crystal & space group & theory & result & lab value \\
\hline
orthorhombic WOBr$_3$ & Immm, No. 71 & r2SCAN meta-GGA & density ρ 5.41 g cm⁻³; decomposition energy ΔE$_d$ (compound minus competing phases) -9 meV per atom; atomization energy per atom 4.05 eV/atom & WOBr3 (phase not stated): density = 5.87 g/cm³ \\
hexagonal Rb$_3$In$_2$P$_3$ & P$\bar{6}$2m, No. 189 & r²SCAN+rVV10 & density ρ 3.73 g cm⁻³; atomization energy per atom 2.73 eV/atom & - \\